[transition-state theory with Eckart tunneling on ωB97M-V//ωB97X-D3(BJ)] the gas-phase silylation RhCl(CO)2 + SiH2Cl2 → Rh(SiHCl2)(CO)2 + HCl (remark: not checked against measurements; a lower saddle may exist): log10 of the high-pressure-limit rate constant (cm³ molecule⁻¹ s⁻¹) at 100 °C = -15.0, log10 of the high-pressure-limit rate constant (cm³ molecule⁻¹ s⁻¹) at 200 °C = -14.9, log10 of the high-pressure-limit rate constant (cm³ molecule⁻¹ s⁻¹) at 300 °C = -14.8, log10 of the high-pressure-limit rate constant (cm³ molecule⁻¹ s⁻¹) at 400 °C = -14.7
[PBE0-D3(BJ)//ωB97X-D3(BJ)] the gas-phase dissociation MoF4 → MoF3 + F (remark: not checked against measurements): BDE(0 K) = 4.44 eV
[scalar-relativistic Hartree-Fock] an isolated pair of neutral Rb and Re atoms, lowest electronic state found, spin-unrestricted (remark: unlike r2SCAN's): difference between the numbers of majority- and minority-spin electrons at 1.6 Å = 2, difference between the numbers of majority- and minority-spin electrons at 1.8 Å = 4, difference between the numbers of majority- and minority-spin electrons at 2 Å = 4, difference between the numbers of majority- and minority-spin electrons at 2.6 Å = 6, difference between the numbers of majority- and minority-spin electrons at 2.8 Å = 6, difference between the numbers of majority- and minority-spin electrons at 3 Å = 6
[r²SCAN + transition-state theory with r²SCAN vibrations] the Y vacancy on Al-terminated D019 Al3Y(10-11), ideal cut, lowest-energy termination (remark: this method missed its lab check on pure metals' adatoms; its lowest form is Al vacancy plus Al on Y's site; a lower path may exist; may not be converged with the cell's size; this ideal face wouldn't be stable in equilibrium; an unusually large prefactor, for which the harmonic approximation is untested): log10 of the single-defect diffusivity in the [010] direction in cm² s⁻¹ at 300 °C = -25.4, log10 surface mass diffusivity δD [cm³/s], stoichiometric crystal, [010] direction, 100 °C = -52.3, log10 surface mass diffusivity δD [cm³/s], stoichiometric crystal, [010] direction, 300 °C = -36.3, log10 surface mass diffusivity δD [cm³/s], stoichiometric crystal, [010] direction, 400 °C = -31.9
[HSE06 on r²SCAN+rVV10 geometries] HfO2:Y,Ce (antipolar Pbca, Y = 12.5% of cations, Ce = 6.25% of cations, compensating V_O = 3.12% of O sites), fully relaxed, single Hf26Y4Ce2O62 SQS (remark: not checked against measurements; the polar phase is strongly distorted): energy difference from the polar Pca2_1 phase, E − E(Pca2_1) = -1.3 meV per formula unit
[HSE06 on r²SCAN geometries] amorphous oxide with a metal composition of In:Ga:Zn = 1:1:2, Zn atom (bonded to 4 O at 1.96 to 2.05 Å), defect-free, melt-quenched sample 5 (remark: such values missed their lab check; a learned potential made the glass): C_Q(⁶⁷Zn) = 22.7 MHz
[HSE06 on r²SCAN geometries] diamond-structure Ge (Fd-3m) in which Te replaces 1.56% of the atoms (N_Te = 6.8×10²⁰ cm⁻³), neutral dopants arranged periodically, fixed undoped r2SCAN cell, without spin-orbit interaction, Ec evaluated at L (remark: not checked against measurements; the band edge that is followed isn't the host's outermost in this method): calculated undoped host band gap = 0.734 eV
[DFT (r2SCAN)] amorphous In-Ga-Zn oxide (In:Ga:Zn = 2:2:1), Ga atom (neighbours O at 1.87, 1.88, 1.88 and 1.88 Å; H at 1.92 Å; nearest metal Zn at 3.02 Å; 1.92 Å from the defect) at interstitial H (charge 0; as H on metal; nearest metals Zn at 1.7 Å, Ga at 1.9 Å, In at 2.9 Å, Ga at 3.1 Å and In at 3.1 Å) (remark: a learned potential made the glass; the structure isn't a minimum in HSE06; this form is never the stable one in HSE06): atomic s spin population ρs in the PAW sphere = -0.005 electrons, spin-up minus spin-down p occupancy of the atom's PAW sphere = -0.002 electrons, d-orbital spin population in the atom's PAW sphere = 0.011 electrons
[HSE06 ΔSCF on r²SCAN geometries] InGaZnO4 in a low-density amorphous state at 4.75 g/cm³, metal with a share of the trapped electrons at interstitial H (charge -1; with two electrons trapped on metals) (remark: not checked against measurements; a learned potential made the glass; without the cell's charged background, about 0.2 eV higher per unit of positive charge; some sites may ionize in a larger cell; most sites include a lasting rearrangement of the glass; most sites are probably less stable than at charge +1): Ga 2p core-level shift (CLS) averaged over 5 Ga sites and referenced to the mean Ga binding energy in the defect-free film = -0.82 eV, Ga 2p binding energy minus its mean value in the defect-free film (minimum over 5 Ga sites) = -1.18 eV, XPS binding-energy shift of Ga 2p from the gallium average in the defect-free film (highest value among 5 sites where the probed atom is Ga) = -0.59 eV
[PBEsol (partly with r²SCAN force constants) + T-matrix and Boltzmann transport] zinc-blende AlP (F-43m), substitutional Ti on the Al site, net charge +1 per defect, number density 1 x 10^20/cm^3, scattering by free charge carriers excluded (remark: the same calculation in r2SCAN missed its lab check on dopants that give free carriers): κL (300 K, defect mass perturbation only) = 69.5 W/mK
[a collision-limit estimate on ωB97M-V//PBE0-D3(BJ) with Lindemann falloff] gas-phase reaction SiHBr3 → SiHBr2 + Br (remark: not checked against measurements): log10(k_max / s⁻¹) at 300 °C in 100 Pa N2, with k_max an upper bound on the rate constant = -18.5
[DD-PBE0] oxygen interstitial (O_i) in amorphous Ga2O3, EF = Ec, μ = ½E(O2), O_a–O_b peroxo species when q = 0, r(O_a–Ga) = 1.92, 2.08 Å, r(O_b–Ga) = 1.89, 2.10 Å (remark: a learned potential made the glass; not checked against measurements, and a related check on crystals missed; one site in one model): defect formation energy E^f[X^q] for q = 0 = 1.33 eV